Calculations on C18H14O2Se2 [P-1, #2] ((001) biaxial strain, ε = -1.5%) with rVV10 (remark: doubtful) yield a conduction-band effective mass of 1.16 m0.
Calculations on C6Al2Cl10N2S4 [P-1, #2] (pressure: 1.5 GPa) with r2SCAN+D3(BJ) (remark: doubtful) yield a conduction-band effective mass of 1.88 m0.
With DFT (LDA), we obtain for GaAlTe2 [P-6m2] (remark: doubtful: the gap is so narrow that the bands may be inverted) a conduction-band effective mass of 0.43 m0.
With LAK, we obtain for cubic double perovskite Sr2AlNbO6 a conduction-band effective mass of 0.96 m0.